Relaxed structures from a DFT study of one Ta atom on free-standing monolayer 1H-MoS2 with one S vacancy in the upper face, at 6% biaxial tension

They can include metastable forms and reference structures, such as a clean host or a free molecule. Learned potentials proposed many of the starting structures, and made any amorphous part.

A slab (Mo27S53Ta, net moment 1 μB), relaxed in r2SCAN+rVV10:
81
Lattice="15.1323 8.7367 0 -15.1323 8.7367 0 0 0 17" pbc="T T F"
S 11.771 9.502 6.567
S -1.638 3.441 7.06
S 8.408 8.702 7.143
S -5.115 3.142 7.152
S 1.748 3.128 7.167
S 6.748 5.792 7.248
S 3.423 5.913 7.233
S -3.416 6.02 7.238
S -11.783 8.697 7.24
S 5.089 8.74 7.232
S 6.726 11.657 7.226
S -1.727 14.188 7.176
S 5.051 2.916 7.257
S -6.782 5.88 7.255
S 0.056 6.008 7.256
S -8.453 8.717 7.27
S -5.12 8.733 7.293
S -1.689 8.753 7.292
S 1.745 8.757 7.273
S -3.461 11.488 7.329
S 0.035 11.515 7.316
S -6.781 11.567 7.292
S 3.407 11.597 7.27
S -5.066 14.344 7.321
S 1.713 14.399 7.292
S 5.035 14.523 7.273
Ta 13.098 7.855 7.538
Mo -1.792 1.577 8.412
Mo 10.08 9.835 8.467
Mo 1.839 1.261 8.662
Mo -6.75 3.935 8.723
Mo 3.406 3.999 8.727
Mo -3.389 4.098 8.678
Mo 0.042 4.079 8.704
Mo 8.433 6.743 8.728
Mo 5.097 6.819 8.744
Mo 6.784 9.699 8.698
Mo -8.448 6.787 8.776
Mo -5.111 6.835 8.782
Mo -1.686 6.867 8.775
Mo 1.758 6.864 8.77
Mo -3.421 9.619 8.82
Mo 0.041 9.635 8.802
Mo -10.115 9.696 8.754
Mo -6.802 9.662 8.804
Mo 3.438 9.691 8.772
Mo -1.728 12.353 8.818
Mo 1.747 12.491 8.81
Mo -8.421 12.593 8.771
Mo 5.07 12.579 8.765
Mo -0.101 14.967 8.81
Mo 3.361 15.447 8.77
Mo -5.144 12.454 8.852
Mo -3.363 14.941 8.923
S -0.09 17.374 8.913
S 11.912 8.643 9.643
S -5.015 2.921 10.118
S 8.556 8.775 10.12
S 5.013 2.922 10.246
S -1.688 3.145 10.193
S 1.716 3.068 10.224
S 6.75 5.835 10.241
S -11.835 8.74 10.222
S 5.151 8.739 10.247
S 6.771 11.615 10.234
S -6.771 5.818 10.274
S -3.4 5.911 10.264
S 0.044 5.926 10.257
S 3.435 5.887 10.263
S -8.492 8.709 10.289
S -5.129 8.699 10.32
S -1.678 8.713 10.311
S 1.766 8.734 10.296
S -3.44 11.474 10.346
S 0.042 11.5 10.313
S -6.839 11.561 10.332
S 3.445 11.582 10.3
S 1.759 14.428 10.316
S 5.038 14.52 10.27
S -1.678 14.136 10.434
S -5.204 14.414 10.391

A slab (Mo27S53Ta, net moment 1 μB), relaxed in r2SCAN+rVV10:
81
Lattice="15.1323 8.7367 0 -15.1323 8.7367 0 0 0 17" pbc="T T F"
S -5.014 2.894 6.905
S -1.61 2.9 6.901
S -10.091 5.825 6.927
S -6.72 5.811 6.9
S -3.343 5.811 6.905
S 0.023 5.844 6.943
S 6.734 5.828 6.928
S 3.396 5.881 6.945
S -8.407 8.737 6.919
S -5.047 8.706 6.91
S -1.681 8.725 6.928
S 1.689 8.744 6.926
S 8.427 8.724 6.904
S 11.815 8.679 6.901
S 5.068 8.752 6.91
S -6.729 11.637 6.926
S -3.397 11.59 6.945
S 3.361 11.648 6.919
S 6.74 11.649 6.9
S -5.05 14.529 6.943
S 1.772 3 7.037
S 5.051 2.954 6.972
S -11.872 8.738 6.967
S -0.034 11.619 6.972
S -1.714 14.436 7.036
S 1.628 14.646 6.966
Ta -14.531 8.389 7.286
Mo -1.706 0.985 8.386
Mo -6.706 3.87 8.398
Mo -3.334 3.875 8.408
Mo -8.395 6.784 8.412
Mo -5.039 6.768 8.404
Mo -1.683 6.796 8.422
Mo 1.708 6.833 8.442
Mo 5.073 6.838 8.433
Mo 8.404 6.794 8.422
Mo -10.051 9.721 8.442
Mo -6.719 9.685 8.415
Mo -3.387 9.659 8.433
Mo 0.001 9.683 8.44
Mo 3.384 9.711 8.415
Mo 6.751 9.715 8.404
Mo 10.108 9.685 8.407
Mo -8.386 12.629 8.44
Mo -5.064 12.576 8.442
Mo 1.687 12.578 8.442
Mo 5.059 12.613 8.412
Mo 0.03 3.929 8.461
Mo 3.42 4.012 8.506
Mo -11.733 6.773 8.462
Mo -1.765 12.503 8.506
Mo -3.389 15.481 8.46
Mo 1.993 1.256 8.697
Mo -0.092 15.119 8.695
S -15.037 8.68 9.669
S -5.018 2.896 9.894
S -1.662 2.907 9.92
S -10.044 5.797 9.929
S -6.713 5.8 9.905
S -3.361 5.803 9.911
S 6.743 5.842 9.934
S 10.042 5.801 9.934
S -0.004 5.874 9.934
S -8.374 8.728 9.921
S -5.06 8.685 9.921
S -1.689 8.711 9.934
S 8.425 8.744 9.911
S 11.783 8.721 9.92
S 1.705 8.754 9.936
S 5.08 8.774 9.921
S -6.73 11.618 9.936
S 3.386 11.623 9.921
S 6.752 11.648 9.905
S 3.411 5.943 9.973
S -11.6 8.707 10.032
S -3.443 11.546 9.973
S 0.002 11.591 9.957
S -10.039 11.674 9.957
S 1.79 14.427 10.032
S 1.717 3.181 10.1
S -1.897 14.394 10.099

A slab (Mo27S53Ta, net moment 3 μB), relaxed in r2SCAN+rVV10:
81
Lattice="15.1323 8.7367 0 -15.1323 8.7367 0 0 0 17" pbc="T T F"
S -11.517 8.608 6.9
S 11.521 8.614 6.902
S 1.737 3.048 6.972
S -1.745 3.053 6.968
S -8.278 8.696 7.026
S 8.279 8.696 7.026
S -10.043 11.656 7.043
S 10.039 11.656 7.043
S -6.698 5.812 7.063
S -3.374 5.836 7.079
S 3.371 5.832 7.08
S 6.697 5.812 7.064
S -0.002 5.853 7.072
S -4.993 8.727 7.078
S -1.669 8.738 7.094
S 1.667 8.735 7.095
S 4.992 8.724 7.079
S -6.701 11.633 7.065
S -3.347 11.639 7.088
S 3.346 11.636 7.088
S 6.7 11.63 7.065
S -0.001 11.656 7.104
S -5.086 14.512 7.065
S 5.088 14.508 7.064
S -1.688 14.558 7.079
S 1.689 14.556 7.078
S 0 0.089 7.333
Mo -13.046 9.806 8.305
Mo 13.049 9.816 8.308
Mo -0.008 3.904 8.54
Mo -11.712 6.772 8.538
Mo 11.715 6.776 8.539
Mo -9.946 9.669 8.493
Mo 9.947 9.67 8.494
Mo -3.397 3.887 8.559
Mo 3.392 3.883 8.56
Mo -8.359 6.776 8.557
Mo -5.03 6.79 8.585
Mo -1.681 6.79 8.589
Mo 1.678 6.787 8.589
Mo 5.028 6.787 8.585
Mo 8.359 6.777 8.558
Mo -6.673 9.688 8.566
Mo -3.343 9.703 8.596
Mo -0.001 9.708 8.602
Mo 3.342 9.701 8.596
Mo 6.673 9.686 8.567
Mo -8.389 12.61 8.56
Mo -5.046 12.596 8.577
Mo -1.69 12.625 8.591
Mo 1.689 12.624 8.591
Mo 5.046 12.593 8.577
Mo 8.387 12.609 8.56
Mo 0.001 15.48 8.612
Ta 0.001 0.672 9.716
S -1.641 2.806 10.037
S 1.626 2.796 10.034
S -11.644 8.744 9.963
S 11.647 8.748 9.965
S -10.048 11.609 10.028
S 10.045 11.611 10.028
S -10.058 5.81 10.056
S -6.715 5.804 10.073
S -3.366 5.803 10.081
S -0.003 5.8 10.075
S 3.362 5.799 10.082
S 6.714 5.804 10.074
S 10.059 5.813 10.056
S -8.339 8.713 10.054
S -5.018 8.728 10.089
S -1.674 8.727 10.1
S 1.672 8.725 10.1
S 5.017 8.725 10.09
S 8.34 8.713 10.055
S -6.717 11.632 10.071
S 3.361 11.648 10.094
S 6.716 11.631 10.071
S -3.362 11.651 10.094
S -0.001 11.661 10.093
S -1.706 14.607 10.098
S 1.708 14.604 10.097

A slab (Mo27S53Ta, net moment 3 μB), relaxed in r2SCAN+rVV10:
81
Lattice="15.1323 8.7367 0 -15.1323 8.7367 0 0 0 17" pbc="T T F"
S -2.05 3.119 6.567
S -0.046 6.032 6.607
S -6.746 5.832 6.687
S 10.057 5.85 6.727
S -3.475 5.976 6.652
S 4.995 8.641 6.75
S -8.313 8.724 6.733
S 8.31 8.697 6.698
S 11.618 8.736 6.683
S -5.034 8.827 6.677
S -1.699 8.876 6.663
S 3.383 11.553 6.731
S 6.683 11.575 6.701
S -6.707 11.69 6.722
S -3.344 11.734 6.705
S 0.026 11.669 6.747
S 9.94 11.685 6.686
S 5.113 14.471 6.739
S 6.675 5.8 6.764
S -11.563 8.626 6.805
S 1.68 8.707 6.754
S 1.802 14.453 6.77
S -1.646 14.615 6.772
S 3.323 5.673 6.878
S -10.094 11.618 6.881
S 1.531 2.834 7.357
S -0.04 0.127 8.084
Mo -0.51 4.176 8.077
Mo -1.773 6.963 8.145
Mo -2.118 1.339 8.191
Mo -3.569 4.055 8.181
Mo -8.341 6.761 8.222
Mo 8.36 6.792 8.233
Mo 11.698 6.838 8.227
Mo -5.09 6.888 8.178
Mo 6.675 9.649 8.225
Mo -6.656 9.744 8.215
Mo -0.014 9.732 8.223
Mo 9.946 9.713 8.189
Mo -3.362 9.794 8.191
Mo 5.066 12.517 8.226
Mo -1.676 12.647 8.239
Mo 8.325 12.618 8.196
Mo -5.029 12.658 8.22
Mo 5.009 6.747 8.299
Mo 1.624 6.797 8.269
Mo -9.888 9.621 8.32
Mo 3.359 9.648 8.251
Mo 1.762 12.523 8.266
Mo -8.348 12.614 8.274
Mo 0.175 15.249 8.331
Mo 3.512 15.396 8.292
Mo 3.48 3.825 8.532
Mo -12.87 9.497 8.587
Ta 0.255 2.2 9.462
S -6.706 5.822 9.706
S 10.062 5.849 9.723
S -3.451 5.989 9.67
S -0.175 5.951 9.677
S 1.643 8.733 9.747
S 8.341 8.723 9.729
S -5.007 8.803 9.704
S -1.722 8.825 9.703
S 11.615 8.787 9.707
S 0.001 11.64 9.736
S 6.712 11.583 9.724
S -6.647 11.668 9.741
S -3.354 11.697 9.724
S 9.956 11.683 9.683
S 5.176 14.419 9.741
S -1.981 3.137 9.825
S 6.734 5.819 9.771
S -8.209 8.684 9.759
S 5.025 8.695 9.765
S -9.852 11.594 9.846
S 3.409 11.551 9.761
S 1.835 14.394 9.827
S -1.707 14.59 9.754
S 3.334 5.84 9.854
S -11.331 8.432 9.938
S 2.346 2.527 10.433

A slab (Mo27S53Ta, net moment 1 μB), relaxed in r2SCAN+rVV10:
81
Lattice="15.1323 8.7367 0 -15.1323 8.7367 0 0 0 17" pbc="T T F"
S 0.132 6.551 6.565
S -3.071 5.595 6.905
S -1.669 9.003 6.925
S -10.037 5.824 7.005
S -6.652 5.775 6.961
S 3.434 5.843 6.969
S 6.725 5.803 7.018
S -11.615 8.749 6.979
S -8.288 8.698 6.952
S -4.956 8.707 6.958
S 5.03 8.761 7.017
S 1.767 8.963 6.966
S -10.007 11.626 6.999
S -6.676 11.618 6.992
S 6.705 11.632 7.017
S -3.363 11.687 7.034
S 3.393 11.713 7.023
S -1.885 2.497 7.141
S 8.3 8.673 7.056
S 9.989 11.515 7.058
S 0.024 11.768 7.057
S -5.095 14.513 7.087
S -1.722 14.561 7.122
S 1.696 14.589 7.067
S 1.518 3.076 7.173
S 11.558 8.595 7.16
Mo -0.797 4.574 7.405
Mo -1.607 7.068 8.31
Mo -4.945 6.746 8.414
Mo 1.778 6.979 8.355
Mo 3.492 3.907 8.529
Mo -11.672 6.816 8.524
Mo -8.309 6.778 8.465
Mo 5.045 6.806 8.504
Mo -9.913 9.666 8.486
Mo -6.642 9.657 8.463
Mo -3.334 9.74 8.498
Mo 6.665 9.695 8.54
Mo 0.029 9.817 8.503
Mo 3.39 9.79 8.524
Mo -8.352 12.58 8.502
Mo -5.063 12.565 8.545
Mo 5.07 12.636 8.521
Mo 8.382 12.596 8.511
Mo -3.479 3.687 8.552
Mo 8.33 6.744 8.566
Mo 9.88 9.603 8.621
Mo -13.004 9.788 8.615
Mo -1.713 12.617 8.58
Mo 1.751 12.655 8.561
Mo 0.014 15.3 8.669
Mo -3.486 15.437 8.653
Mo 12.964 9.537 8.837
S 0.029 0.147 9.046
Ta -0.163 2.85 9.166
S -0.011 5.593 9.44
S -3.237 5.835 9.848
S -9.987 5.84 9.999
S -6.618 5.835 9.957
S 6.672 5.768 10.029
S 3.336 5.889 9.956
S -4.977 8.648 9.952
S -8.261 8.686 9.982
S 5.006 8.735 10.03
S -1.627 8.8 9.989
S 1.696 8.785 9.975
S -9.958 11.614 9.998
S -6.706 11.56 10.009
S 0.036 11.689 10.049
S 6.705 11.66 10.027
S -11.503 8.693 10.077
S 8.222 8.667 10.095
S -3.384 11.609 10.055
S 9.921 11.605 10.073
S 3.416 11.687 10.055
S -5.163 14.443 10.093
S -1.734 14.479 10.146
S 1.8 14.554 10.101
S 2.012 2.881 10.249
S 11.391 8.524 10.261
S -2.171 2.661 10.435

A slab (Mo27S53Ta, net moment 1 μB), relaxed in r2SCAN+rVV10:
81
Lattice="15.1323 8.7367 0 -15.1323 8.7367 0 0 0 17" pbc="T T F"
S 1.953 2.745 6.899
S -1.888 2.876 6.947
S -11.408 8.587 6.913
S 11.537 8.634 6.933
S -1.659 9.068 6.936
S 9.873 11.513 6.942
S -9.969 5.756 7.01
S -6.634 5.791 7.009
S 3.321 5.79 7.029
S 6.68 5.775 7.011
S 10.021 5.799 7.012
S -0.09 6.165 6.991
S -8.217 8.668 6.989
S -4.964 8.723 7.008
S 4.994 8.689 7.01
S 8.266 8.65 6.99
S 1.688 8.828 7.018
S -9.958 11.588 7.018
S -6.682 11.619 7.006
S 3.4 11.642 6.998
S 6.687 11.591 7.004
S -3.388 11.724 7.002
S 0.039 11.775 7.016
S 1.793 14.538 6.993
S -1.725 14.554 6.999
S -3.236 5.784 7.053
S 0.059 0.072 8.123
Ta 0.162 2.506 8.491
Mo -3.707 3.651 8.504
Mo 3.49 3.811 8.515
Mo -1.394 4.787 8.502
Mo -11.607 6.742 8.507
Mo -8.283 6.745 8.509
Mo 8.326 6.749 8.514
Mo -4.971 6.793 8.511
Mo 5.001 6.75 8.517
Mo 11.676 6.773 8.513
Mo 1.678 6.904 8.513
Mo -1.647 7.314 8.511
Mo -12.838 9.607 8.479
Mo -9.845 9.604 8.507
Mo 6.655 9.647 8.513
Mo 9.894 9.611 8.507
Mo -6.619 9.676 8.513
Mo 3.369 9.732 8.515
Mo 12.979 9.656 8.487
Mo -3.346 9.822 8.516
Mo 0.017 9.881 8.514
Mo -8.349 12.577 8.515
Mo -5.064 12.624 8.516
Mo 1.773 12.644 8.516
Mo 5.072 12.571 8.513
Mo 8.358 12.56 8.511
Mo -1.714 12.666 8.519
Mo 0.046 15.264 8.504
S -1.85 2.854 10.041
S -9.971 5.762 10.01
S -6.635 5.791 10.012
S -3.234 5.773 9.963
S 3.318 5.788 10.003
S 6.681 5.774 10.021
S 10.02 5.803 10.017
S -0.09 6.155 10.023
S -8.223 8.666 10.029
S -4.965 8.72 10.019
S 4.996 8.692 10.02
S 8.271 8.653 10.031
S 1.688 8.827 10.011
S -9.964 11.582 10.006
S -6.683 11.616 10.025
S 3.401 11.642 10.03
S 6.689 11.592 10.021
S -3.387 11.721 10.032
S 0.04 11.776 10.014
S 1.782 14.544 10.035
S -1.714 14.561 10.033
S 1.901 2.709 10.101
S -11.436 8.614 10.08
S 11.561 8.662 10.07
S -1.658 9.063 10.092
S 9.881 11.515 10.074

A slab (Mo27S53Ta, net moment 3 μB), relaxed in r2SCAN+rVV10:
81
Lattice="15.1323 8.7367 0 -15.1323 8.7367 0 0 0 17" pbc="T T F"
S 2.345 2.527 6.566
S 3.334 5.84 7.141
S -11.333 8.435 7.058
S -9.853 11.596 7.15
S -1.98 3.137 7.177
S 6.735 5.82 7.224
S -8.21 8.686 7.234
S 1.644 8.732 7.245
S 5.027 8.695 7.228
S 3.411 11.551 7.23
S 1.837 14.395 7.164
S -1.707 14.593 7.238
S -6.705 5.823 7.288
S 10.062 5.852 7.271
S -3.451 5.99 7.326
S -0.176 5.95 7.32
S 8.342 8.725 7.267
S -5.008 8.804 7.288
S -1.722 8.825 7.289
S 11.616 8.79 7.291
S 0.001 11.641 7.253
S 6.713 11.584 7.269
S -6.648 11.67 7.252
S -3.355 11.699 7.267
S 9.957 11.685 7.314
S 5.177 14.421 7.252
Ta 0.256 2.2 7.54
Mo -12.87 9.498 8.412
Mo 3.479 3.826 8.466
Mo 5.009 6.749 8.696
Mo 1.625 6.798 8.725
Mo -9.888 9.623 8.675
Mo 3.359 9.649 8.74
Mo 1.762 12.524 8.724
Mo -8.348 12.615 8.72
Mo 0.175 15.25 8.66
Mo 3.513 15.397 8.701
Mo -2.118 1.341 8.811
Mo -3.569 4.057 8.817
Mo -8.34 6.763 8.771
Mo 8.361 6.794 8.762
Mo 11.699 6.839 8.768
Mo -5.09 6.89 8.816
Mo -1.773 6.965 8.849
Mo -6.656 9.746 8.777
Mo -0.014 9.733 8.768
Mo 6.675 9.65 8.769
Mo 9.946 9.715 8.809
Mo -3.362 9.796 8.8
Mo 5.067 12.519 8.766
Mo -1.676 12.648 8.751
Mo 8.326 12.62 8.799
Mo -5.029 12.66 8.772
S -0.041 0.126 8.914
Mo -0.51 4.178 8.923
S 1.532 2.835 9.643
S 3.324 5.676 10.118
S -10.092 11.619 10.116
S 6.676 5.802 10.231
S -11.562 8.625 10.192
S 4.994 8.643 10.244
S 1.68 8.71 10.237
S 0.026 11.67 10.243
S 1.801 14.452 10.221
S -1.644 14.615 10.219
S -6.746 5.834 10.308
S 10.058 5.85 10.267
S -3.475 5.98 10.344
S -8.311 8.726 10.261
S 8.309 8.698 10.298
S 11.617 8.735 10.315
S -5.033 8.83 10.315
S -1.699 8.879 10.328
S 3.383 11.554 10.26
S 6.682 11.577 10.293
S -6.706 11.691 10.271
S -3.343 11.736 10.285
S 9.939 11.687 10.311
S 5.113 14.471 10.254
S -2.051 3.123 10.434
S -0.046 6.037 10.389

A slab (Mo27S53Ta, net moment 3 μB), relaxed in r2SCAN+rVV10:
81
Lattice="15.1323 8.7367 0 -15.1323 8.7367 0 0 0 17" pbc="T T F"
S -10.06 5.818 6.943
S -6.715 5.809 6.926
S -3.363 5.805 6.919
S 0.001 5.806 6.927
S 3.364 5.809 6.92
S 6.713 5.809 6.927
S 10.056 5.815 6.944
S -8.341 8.719 6.945
S -5.019 8.731 6.911
S -1.674 8.73 6.901
S 1.672 8.732 6.901
S 5.017 8.733 6.911
S 8.338 8.719 6.946
S -6.718 11.636 6.929
S 6.716 11.638 6.929
S -3.363 11.654 6.906
S -0.001 11.666 6.907
S 3.361 11.656 6.905
S -1.71 14.61 6.901
S 1.705 14.612 6.901
S -1.628 2.802 6.966
S 1.638 2.811 6.964
S 11.643 8.75 7.036
S -11.648 8.754 7.034
S -10.047 11.617 6.972
S 10.047 11.615 6.972
Ta -0.003 0.676 7.283
Mo -3.394 3.889 8.441
Mo 3.396 3.893 8.442
Mo -8.361 6.782 8.442
Mo -5.029 6.793 8.415
Mo -1.679 6.793 8.413
Mo 1.679 6.795 8.413
Mo 5.029 6.795 8.416
Mo 8.358 6.781 8.443
Mo -6.674 9.692 8.433
Mo -3.344 9.707 8.405
Mo -0.001 9.713 8.399
Mo 3.341 9.709 8.405
Mo 6.672 9.694 8.434
Mo -8.389 12.615 8.441
Mo -5.047 12.599 8.423
Mo -1.691 12.63 8.409
Mo 1.688 12.631 8.408
Mo 5.044 12.601 8.423
Mo 8.387 12.615 8.44
Mo -0.002 15.486 8.386
Mo 0.005 3.909 8.462
Mo -11.716 6.782 8.46
Mo 11.711 6.778 8.461
Mo -9.948 9.675 8.505
Mo 9.945 9.674 8.506
Mo -13.051 9.821 8.692
Mo 13.045 9.812 8.694
S -0.001 0.094 9.666
S -6.698 5.818 9.936
S -3.372 5.837 9.921
S 3.372 5.841 9.922
S 6.696 5.818 9.937
S 0.001 5.859 9.929
S -4.994 8.73 9.922
S -1.669 8.741 9.906
S 1.668 8.743 9.906
S 4.992 8.733 9.922
S -6.702 11.636 9.935
S -3.348 11.642 9.912
S 3.345 11.644 9.912
S 6.7 11.638 9.935
S -0.001 11.662 9.896
S -5.089 14.514 9.935
S 5.084 14.517 9.934
S -1.69 14.562 9.921
S 1.686 14.563 9.92
S -1.739 3.053 10.029
S 1.743 3.057 10.032
S -8.281 8.701 9.974
S 8.277 8.701 9.974
S -10.041 11.661 9.957
S 10.041 11.661 9.957
S -11.522 8.619 10.098
S 11.515 8.613 10.099

A slab (Mo27S53Ta, net moment 3 μB), relaxed in r2SCAN+rVV10:
81
Lattice="15.1323 8.7367 0 -15.1323 8.7367 0 0 0 17" pbc="T T F"
S -5.035 2.906 6.907
S -1.631 2.912 6.902
S -10.11 5.838 6.926
S -6.74 5.823 6.9
S -3.364 5.823 6.905
S 6.714 5.841 6.929
S 0.003 5.856 6.944
S 3.375 5.894 6.945
S -8.427 8.75 6.919
S -5.067 8.719 6.911
S -1.701 8.738 6.929
S 8.406 8.738 6.906
S 11.794 8.692 6.902
S 1.668 8.757 6.926
S 5.047 8.765 6.911
S -6.75 11.65 6.926
S -3.417 11.603 6.946
S 3.34 11.661 6.919
S 6.719 11.662 6.9
S -5.072 14.542 6.944
S 1.751 3.013 7.036
S 5.031 2.968 6.972
S -11.888 8.752 6.965
S -0.055 11.633 6.972
S -1.736 14.45 7.037
S 1.607 14.662 6.966
Ta -14.553 8.401 7.285
Mo -1.728 0.997 8.388
Mo -6.726 3.883 8.399
Mo -3.355 3.888 8.409
Mo 6.726 3.905 8.44
Mo -8.414 6.797 8.412
Mo -5.059 6.78 8.404
Mo -1.703 6.809 8.423
Mo 1.688 6.845 8.442
Mo 8.383 6.807 8.423
Mo 5.052 6.851 8.433
Mo -10.07 9.734 8.441
Mo -6.739 9.698 8.415
Mo -3.407 9.672 8.433
Mo -0.019 9.696 8.44
Mo 3.363 9.724 8.415
Mo 6.73 9.728 8.404
Mo 10.087 9.698 8.409
Mo -5.085 12.588 8.442
Mo 1.666 12.592 8.441
Mo 5.038 12.626 8.412
Mo 0.009 3.941 8.461
Mo 3.4 4.024 8.506
Mo -11.752 6.788 8.461
Mo -1.786 12.516 8.506
Mo -3.411 15.494 8.461
Mo 1.974 1.266 8.694
Mo -0.114 15.131 8.695
S -15.058 8.693 9.668
S -5.039 2.909 9.896
S -1.683 2.92 9.921
S -10.064 5.811 9.928
S -6.733 5.813 9.906
S -3.381 5.816 9.912
S 10.021 5.814 9.935
S -0.024 5.886 9.935
S 6.722 5.855 9.935
S -8.394 8.74 9.921
S -5.08 8.698 9.922
S -1.709 8.724 9.934
S 11.761 8.733 9.922
S 1.684 8.767 9.936
S 5.059 8.787 9.921
S 8.403 8.757 9.912
S -6.751 11.631 9.936
S 3.365 11.637 9.921
S 6.73 11.661 9.905
S 5.074 2.95 9.957
S 3.39 5.955 9.973
S -11.619 8.72 10.032
S -3.463 11.559 9.974
S -0.018 11.605 9.957
S 1.77 14.442 10.03
S 1.697 3.191 10.099
S -1.918 14.407 10.1

A slab (Mo27S53Ta, net moment 5 μB), relaxed in r2SCAN+rVV10:
81
Lattice="15.1323 8.7367 0 -15.1323 8.7367 0 0 0 17" pbc="T T F"
S 2.29 14.067 6.676
S -11.951 8.571 6.908
S -9.804 5.68 7.014
S 4.99 2.904 7.067
S -1.791 3.065 7.124
S 1.631 3.073 7.059
S -6.662 5.808 7.134
S 3.335 5.843 7.131
S 6.686 5.799 7.112
S 10.05 5.836 7.119
S -3.389 5.888 7.147
S -8.41 8.713 7.066
S -5.059 8.749 7.116
S 1.668 8.712 7.145
S 5.061 8.662 7.143
S 8.353 8.716 7.149
S -1.711 8.757 7.14
S 11.571 8.785 7.103
S 3.52 11.426 7.077
S -0.049 11.625 7.107
S 6.797 11.568 7.137
S -6.75 11.651 7.091
S -3.383 11.679 7.13
S -0.194 0.386 7.166
S -5.069 2.936 7.172
S -0.048 5.874 7.154
S -1.394 14.792 7.385
Mo 1.113 15.941 7.456
Mo 3.622 15.341 8.377
Mo 1.638 1.151 8.478
Mo -10.147 9.663 8.502
Mo 1.824 12.423 8.468
Mo -0.062 3.937 8.636
Mo 3.327 3.896 8.602
Mo -8.35 6.768 8.596
Mo -5.05 6.832 8.647
Mo 1.655 6.798 8.648
Mo 5.03 6.753 8.642
Mo 8.35 6.765 8.629
Mo 3.401 9.614 8.645
Mo -6.758 9.71 8.584
Mo -3.405 9.73 8.629
Mo -0.018 9.706 8.628
Mo 13.135 9.824 8.598
Mo 5.137 12.536 8.602
Mo -8.453 12.587 8.583
Mo -5.085 12.634 8.608
Mo -3.423 3.975 8.664
Mo -1.719 6.841 8.657
Mo 11.646 6.868 8.662
Mo 6.713 9.652 8.662
Mo 9.992 9.716 8.671
Mo -1.727 12.601 8.662
Mo 8.412 12.612 8.66
Ta -0.644 16.278 9.227
S 1.546 14.697 9.489
S -11.842 8.629 9.885
S -8.479 8.75 10.05
S 1.631 2.925 10.097
S -1.759 2.962 10.148
S -6.718 5.842 10.145
S 3.339 5.8 10.135
S 6.689 5.753 10.124
S 10.003 5.822 10.13
S -0.038 5.855 10.149
S 1.658 8.728 10.142
S -5.097 8.778 10.125
S -1.713 8.785 10.141
S -10.138 11.563 10.052
S -6.775 11.637 10.089
S -3.42 11.648 10.131
S 3.414 11.591 10.091
S 0.058 11.68 10.074
S 5.106 14.496 10.079
S -5.08 2.942 10.172
S -3.392 5.897 10.175
S 5.044 8.665 10.168
S 8.35 8.685 10.167
S 11.667 8.748 10.204
S 6.745 11.604 10.154
S -1.91 14.531 10.325

A slab (Mo27S53Ta, net moment 3 μB), relaxed in r2SCAN+rVV10:
81
Lattice="15.1323 8.7367 0 -15.1323 8.7367 0 0 0 17" pbc="T T F"
S 2.348 14.189 6.678
S 1.661 3.068 7.02
S -1.754 3.213 7.003
S -9.778 5.673 7.016
S -11.972 8.558 6.959
S 3.54 11.482 7.039
S 0.012 11.591 7.013
S -0.132 0.398 7.141
S 4.956 2.875 7.071
S -6.644 5.785 7.11
S 3.319 5.848 7.104
S 6.598 5.778 7.132
S -3.387 5.928 7.091
S -0.019 5.935 7.082
S -8.44 8.683 7.056
S -5.087 8.749 7.078
S 1.702 8.74 7.086
S 5.082 8.685 7.138
S -1.711 8.782 7.071
S 6.837 11.548 7.127
S -6.826 11.612 7.099
S -3.442 11.679 7.094
S -0.969 14.628 7.076
S 9.853 5.764 7.192
S 8.416 8.677 7.21
S 10.116 11.611 7.162
S 11.796 8.596 7.251
Mo 1.084 15.862 7.676
Mo 1.833 12.518 8.407
Mo 3.66 15.329 8.423
Mo 1.636 1.201 8.487
Mo -10.161 9.638 8.514
Mo -1.819 1.42 8.559
Mo 6.605 3.819 8.6
Mo -6.675 3.855 8.64
Mo 3.3 3.904 8.593
Mo -3.384 4.028 8.616
Mo -0.033 4.012 8.574
Mo -8.326 6.745 8.589
Mo -5.04 6.839 8.606
Mo 1.657 6.839 8.601
Mo 4.969 6.762 8.639
Mo -1.703 6.879 8.592
Mo -6.797 9.671 8.57
Mo -3.413 9.727 8.574
Mo 0.007 9.723 8.553
Mo 3.401 9.661 8.606
Mo 5.174 12.539 8.586
Mo -5.189 12.558 8.642
Mo -1.714 12.559 8.551
Mo 8.204 6.702 8.706
Mo 6.747 9.655 8.669
Mo 10.105 9.689 8.703
Ta -1.438 16.248 8.73
Mo 11.175 6.718 8.898
S 1.704 14.628 9.645
S -11.854 8.641 9.906
S 3.403 11.639 10.04
S 0.068 11.711 9.982
S 1.61 2.966 10.096
S -1.69 3.153 10.149
S -6.673 5.825 10.121
S 3.284 5.82 10.121
S -3.371 5.942 10.123
S -0.025 5.918 10.098
S -8.487 8.709 10.055
S 5.027 8.702 10.148
S -5.09 8.772 10.087
S -1.696 8.811 10.075
S 1.662 8.77 10.096
S -10.191 11.54 10.062
S -6.86 11.549 10.101
S -3.398 11.616 10.078
S 6.783 11.604 10.143
S 5.172 14.47 10.095
S -5.016 2.939 10.151
S 6.53 5.719 10.165
S 8.385 8.694 10.19
S 11.907 8.827 10.194
S -2.054 14.446 10.181
S 9.679 5.611 10.322
